* LiNaTa<sub>2</sub>O<sub>6</sub> (P4/mmm): LAK (remark: doubtful) electron effective mass 0.45 m_e
* PbWO<sub>5</sub> (I4mm): DFT (PBE) electron effective mass 0.53 m_e
* In3GaP4 (Cm), +1.5% biaxial strain in the (001) plane, other dimensions held: DFT (PBE) electron effective mass 0.04 m_e
* WMoTe4 (Pmmn), -1.5% uniaxial strain along [001]: DFT-LDA electron effective mass 0.53 m_e
* KGaSiO4 (P63): r2SCAN meta-GGA electron effective mass 0.48 m_e
* SiGe3C4 (P-43m), +1% uniaxial strain along [001]: GFN1-xTB (tight binding) electron effective mass 0.52 m_e
* rutile-type manganese difluoride, at the lattice parameters of FeF<sub>2</sub>: DFT (PBEsol) electron effective mass 0.51 m_e
* HfTiSiGeO8 (Imm2): DFT (PBEsol) electron effective mass 0.59 m_e
* SiGe (R-3m): LAK electron effective mass 0.28 m_e
* AgAu<sub>3</sub>O<sub>2</sub> (R-3m): DFT (PBEsol) electron effective mass 0.73 m_e
* Ge<sub>3</sub>N<sub>2</sub>O<sub>3</sub> (Cmc2<sub>1</sub>): PBE+D3 electron effective mass 0.20 m_e
* In<sub>2</sub>GaAlP<sub>4</sub> (R3m): mBJ electron effective mass 0.18 m_e